When the etch step (*Si)2(*SiF)GeF → the surface without it + GeF2(g) (GeF2 leaving, with its neighbour's F) on Si0.5Ge0.5(100) (2×1) reconstruction with one F on each atom of the dimers (reactant-state bonds at one Ge centre: r(Ge–F) = 1.74 Å, r(Ge–Si) = 2.40/2.41/2.46 Å, cell area = 1.22 nm²) is calculated with HSE06-D3(BJ)//r²SCAN+rVV10 (remark: r2SCAN+rVV10 missed its lab check on barriers; for the first to leave a perfect terrace; one random arrangement of the alloy; the products lie above the transition state; the saddle covers only part of the step), the kinetic barrier is 2.02 eV. When the etch step (*Si)SiH3 → *SiH + SiH2(g) (SiH2 leaving; once the site has reacted with 2 H2) on H-terminated Si(100)-(2×1) (one H per dimer atom) (supercell cross-section 1.18 nm²) is calculated with HSE06-D3(BJ)//r²SCAN+rVV10 with a CCSD(T) cluster correction (remark: r2SCAN+rVV10 missed its lab check on barriers; a lower path may exist; the products lie above the transition state; the saddle covers only part of the step), the E_act is 1.82 eV and the ΔE_overall (maximum of later-state minus earlier-state energy, incl. desorption) is 2.63 eV. When the reaction O-H* + MoOCl4 → O-MoOCl3* + HCl on methylated amorphous SiO2 with 2.8 Si-CH3/nm² and 1.4 OH/nm² (model of SiOCH) (simulation cell cross-section 1.45 nm²) is calculated with HSE06-D3(BJ)//r²SCAN+rVV10 (remark: r2SCAN+rVV10 missed its lab check on barriers; one patch of a glass that a learned potential made; the slab may have a lower form), the Ea from the adsorbed state is 0.73 eV and the ΔE‡ relative to the separated reactants is -0.16 eV. We ran ωB97M-V//r²SCAN+rVV10 on the reaction O-H* + RuCp2 → O-Ru(C5H5)* + CpH (first ligand exchange) on hydroxylated alpha-Al2O3 (0001) surface with 15.3 bridging OH groups per square nanometre (periodic surface cell, 1.37 nm²) (remark: r2SCAN+rVV10 missed its lab check on barriers; a lower path may exist) and found that its activation barrier from the adsorbed state is 3.78 eV, its ΔETS with reactants at infinite separation as reference is 2.90 eV and its ΔE‡_rev (adsorbed products) is 0.20 eV. We ran HSE06-D3(BJ)//r²SCAN+rVV10 on the etch step (*N)2(*NH)Zr(NH2) + HF(g) → (*N)2(*NH)ZrF + NH3(g) (HF replacing NH2; Zr in place of the reacting Si atom; the site also has a dative bond to *NH) on β-Si3N4(0001) with NH2 and NH coverages of 6.0 and 6.0 nm⁻² (supercell cross-section 1.50 nm²) (remark: r2SCAN+rVV10 missed its lab check on barriers; a barrierless path may exist; a higher saddle may lie on the way; the saddle covers only a later part of the step; the saddle may be that of another motion) and found that its activation energy Ea referenced to the path's starting point is 0.25 eV, its saddle-point energy relative to the separated-reactant asymptote is -1.57 eV and its ΔE_overall (maximum of later-state minus earlier-state energy, incl. desorption) is 0.48 eV. When the reaction O-H* + O-Zr(C5H5)(NMe2)2* → (O)2Zr(C5H5)(NMe2)* + HNMe2 (later ligand exchange; following O-H* + ZrCp(NMe2)3 → O-Zr(C5H5)(NMe2)2* + HNMe2; the grafted Zr is bonded to two O of the surface) on hydroxylated monoclinic ZrO2(-111) with 4.5 bridging OH/nm² (periodic surface cell, 1.33 nm²) is calculated with r²SCAN+rVV10 (remark: this method missed its lab check on barriers; a higher saddle may lie on the way; may be largely strain), the ΔE‡ is 0.83 eV and the ΔE‡_rev (adsorbed products) is 0.67 eV.